Q: What does LDA on r2SCAN+rVV10 geometries give for an unsupported (100) nanosheet comprising 6 cationic layers of m-Hf0.5Zr0.5O2 (P21/c) (alternately stacked Hf and Zr planes, NH replacing O at a coverage of 2 per 27 Å² cell on each face) (remark: not checked against measurements)?
A: The specific surface energy (mean of both faces, relative to the crystal and free NH3 and H2O at 0 K) is 2.78 J/m^2, the energy with respect to the bulk monoclinic (P21/c) phase and isolated NH3 and H2O molecules at 0 K is 794.6 meV per cation and the ΔE per O → NH substitution vs. the bare slab (NH3 in, H2O out, negative if favorable) is 0.742 eV.

Task: estimate the r2SCAN on r2SCAN+rVV10 geometries result for a free-standing (111) slab of polar orthorhombic (Pca21) ZrO2 with 5 cation layers (polar axis ∥ c, H2O adsorbed on both sides (1 per side per 46 Å² cell), the positive side losing 1 H⁺ per cell to the negative side) (remark: not checked against measurements).
Answer: specific surface energy (mean of both faces, relative to the crystal and free H2O at 0 K) 0.74 J/m^2, energy above the monoclinic bulk (space group P21/c), with H2O referenced to the free molecule at 0 K 262.6 meV per cation, E(parent bulk) − E(monoclinic P21/c bulk) 50.0 meV per cation and total adsorption energy E_ads of H2O per cell, referenced to the clean film (negative = exothermic) -3.451 eV

Q: What does one-shot HSE06 on r2SCAN+rVV10 orbitals and geometries give for a free-standing HfO2 slab (parent phase: tetragonal P42/nmc, orientation: (100), cation layers: 8) (indexing cell 3.6 Å × 3.6 Å × 5.2 Å, HF uptake of 1 per 37 Å² per side) (remark: not checked against measurements; it may have no barrier to the lower form; only metastable)?
A: The specific surface energy (mean of both faces, relative to the crystal and free HF at 0 K) is 0.39 J/m^2 and the energy above the monoclinic bulk (space group P21/c), with HF referenced to the free molecule at 0 K is 267.9 meV per cation.

Task: estimate the one-shot HSE06 on r2SCAN+rVV10 orbitals and geometries result for a free-standing (100) film of 6 cation layers cut from rutile (P42/mnm) TiO2 (2×2 cell, with 1 NH3 taken up on each face per 54 Å² cell) (remark: not checked against measurements).
Answer: specific surface energy (mean of both faces, relative to the crystal and free NH3 at 0 K) 0.43 J/m^2 and integral adsorption energy per NH3, starting from the uncovered film (negative for exothermic uptake) -1.096 eV

Task: estimate the r2SCAN+rVV10//rev-vdW-DF2 result for the (102) surface of IrSi (Pnma) (outer planes as cut: Ir/Si/Si/Ir at depths of 0.0/0.1/0.4/0.5 Å, axes: 5.6 × 3.3 × 6.3 Å) (remark: not checked against measurements).
Answer: specific surface energy 2.90 J/m^2